{"formula": "monoclinic Bi2Sc2Sb2Te9", "sg": "No. 8", "case": "isolated sheet, 1 layer", "xc": "HSE03", "electron affinity [eV]": 4.09}
{"formula": "tetragonal Pd2Pt2Ca2P3(100) surface", "sg": "No. 119", "case": "8.2 Å film", "xc": "r2SCAN", "remark": "doubtful: it includes the strain energy of another functional's geometry", "surface energy [J/m2]": 1.35}
{"formula": "monoclinic TeOSe", "sg": "No. 11", "xc": "DSH", "calculated widest gap near the Fermi level [eV]": 1.981, "calculated gap between filled and empty levels [eV]": 1.981}
{"formula": "monoclinic Bi4Se4TeS", "sg": "No. 12", "xc": "LAK", "remark": "doubtful: it includes the strain energy of another functional's geometry", "formation energy [eV/atom]": -0.26}
{"formula": "rhombohedral TaSi6C7", "sg": "No. 160", "case": "substitutional N impurity at the C site (site 2 of 7), 14.3% N", "xc": "HSE03", "density of states within about 0.4 eV of the Fermi level [states/eV per atom]": 0.135}
{"formula": "tetragonal MoV5Si2", "sg": "No. 115", "xc": "r2SCAN", "density of states within about 0.4 eV of the Fermi level [states/eV per atom]": 1.021}
{"formula": "orthorhombic TaHfSi", "sg": "No. 69", "xc": "PBEsol", "volume [Å³/atom]": 17.4}
{"formula": "Bi2SbGaTe6", "case": "isolated sheet", "xc": "r2SCAN+SOC", "remark": "doubtful", "ionization energy [eV]": 5.16}
{"formula": "tetragonal IrMoO6", "sg": "No. 128", "case": "substitutional Pt impurity at the Ir site, 1 in 4", "xc": "MS-PBEl", "density of states within about 0.4 eV of the Fermi level [states/eV per atom]": 0.416}
{"formula": "monoclinic GaSr2SbP(010) surface", "sg": "No. 11", "case": "4.4 Å film", "xc": "LDA", "ionization energy [eV]": 3.39}
{"formula": "hexagonal Ni6YGe6(10-11) surface", "sg": "No. 191", "case": "3.8 Å film", "xc": "HSE06", "work function [eV]": 4.36}
{"formula": "tetragonal Rh2RuZr3", "sg": "No. 123", "xc": "PBEsol", "density of states within about 0.4 eV of the Fermi level [states/eV per atom]": 0.791}
{"formula": "rhombohedral AcCsTe2(11-20) surface", "sg": "No. 166", "case": "9.7 Å film", "xc": "PBEsol", "electron affinity [eV]": 2.46}
{"formula": "cubic RuTlCs2F6(110) surface", "sg": "No. 225", "case": "6.5 Å film", "xc": "HSE06", "ionization energy [eV]": 5.03}
{"formula": "tetragonal CdMgCs2As2", "sg": "No. 115", "xc": "M06-2X", "calculated band gap [eV]": 3.06}
{"formula": "rhombohedral NiCoFe2(11-20) surface", "sg": "No. 160", "case": "7.4 Å film", "xc": "r2SCAN+rVV10", "net magnetic moment [μB/atom]": 2.12}
{"formula": "trigonal In3Rh2La3", "sg": "No. 157", "case": "neutral interstitial In, 24-atom cell", "xc": "HSE06", "density of states within about 0.4 eV of the Fermi level [states/eV per atom]": 0.533}
{"formula": "tetragonal PtHfSr(100) surface", "sg": "No. 129", "case": "11.7 Å film", "xc": "HSE06", "remark": "doubtful: it includes the strain energy of another functional's geometry", "surface energy [J/m2]": 1.15}
{"formula": "monoclinic Pt5Pd3Zr4Mg4", "sg": "No. 8", "xc": "r2SCAN+SOC", "density of states within about 0.4 eV of the Fermi level [states/eV per atom]": 0.540}
{"formula": "tetragonal Al6PtSr", "sg": "No. 123", "xc": "r2SCAN+SOC", "remark": "doubtful", "density of states within about 0.4 eV of the Fermi level [states/eV per atom]": 0.260}
{"formula": "tetragonal ZnCoRhTa(100) surface", "sg": "No. 119", "case": "4.0 Å film", "xc": "LDA", "work function [eV]": 4.55}
{"formula": "tetragonal FeMnBaP2(100) surface", "sg": "No. 119", "case": "7.6 Å film", "xc": "HSE06", "density of states within about 0.2 eV of the Fermi level [states/eV per atom]": 0.304, "spin polarisation near the Fermi level [%]": 57.17, "largest spin moment on one atom [μB]": 3.835}
{"formula": "monoclinic PdCoY4", "sg": "No. 15", "xc": "r2SCAN", "volume [Å³/atom]": 25.1}
{"formula": "cubic CoMoNbTi", "sg": "No. 216", "case": "substitutional Cu impurity at the Co site, 1 in 8", "xc": "SOGGA", "remark": "doubtful", "net spin moment of the cell [μB]": 0.890}
{"formula": "monoclinic Al3Ga4N3P4", "sg": "No. 8", "case": "substitutional C impurity at the N site (next to 4 Al), 1 in 9", "xc": "r2SCAN", "remark": "doubtful", "net spin moment of the cell [μB]": 0.240, "largest spin moment on one atom [μB]": 0.022}
{"formula": "monoclinic SnZrCa2P2N2", "sg": "No. 10", "xc": "MACE-MPA-0 (machine-learned potential)", "volume [Å³/atom]": 18.1}
{"formula": "D019 SnTi3(10-11) surface", "case": "3.4 Å film", "xc": "LDA", "work function [eV]": 3.41}
{"formula": "PtAg3", "sg": "Pm-3m", "case": "Sb substituting for Pt, 1 in 8", "xc": "r2SCAN", "density of states within about 0.4 eV of the Fermi level [states/eV per atom]": 0.252}
{"formula": "zinc metagermanate ilmenite", "xc": "SevenNet-0 (machine-learned potential)", "volume [Å³/atom]": 10.4}
{"formula": "Ti2TaZn6", "sg": "P6/mmm", "case": "Ag substituting for Zn, 1 in 18", "xc": "HSE06", "density of states within about 0.4 eV of the Fermi level [states/eV per atom]": 0.499}
{"formula": "orthorhombic Cu4ScLa", "sg": "No. 65", "case": "substitutional Co impurity at the Cu site, 1 in 16", "xc": "N12", "remark": "doubtful: it includes the strain energy of another functional's geometry", "substitution energy [eV]": 0.09}
{"formula": "rhombohedral ordered AlP0.8Sb0.2", "sg": "No. 160", "case": "substitutional As impurity at the P site (site 1 of 4), 1 in 12", "xc": "PBEsol", "density of states within about 0.4 eV of the Fermi level [states/eV per atom]": 0.059}